DFT results

- Cs6 Ge6 Tl6 Zn1 (R-3), (4-1-32) facet: GGA-PBEsol (remark: perhaps lowered by a distortion) γ$_{surf}$ 0.2 J m-2
- S8 Se1 Ta3 (P2$_1$/m), (1 0 -1) facet: r2SCAN+rVV10 γ$_{surf}$ 0.2 J m-2